non-crystalline Ga-Zn oxide of metal composition Ga:Zn = 5:1, Ga atom (bonded to 5 O; 3.16 Å from the defect) at an O vacancy holding one H (charge -1; as H on metal; the missing O was bonded to 3 Ga; nearest metals Ga at 1.6 Å, Ga at 1.7 Å, Ga at 2.1 Å, Ga at 3.2 Å and Ga at 3.6 Å) by r2SCAN meta-GGA (remark: such values missed their lab check; a learned potential made the glass; metals trap two of the electrons) → ⁷¹Ga QCC (C_Q) 15.7 MHz, quadrupolar asymmetry parameter η_Q 0.86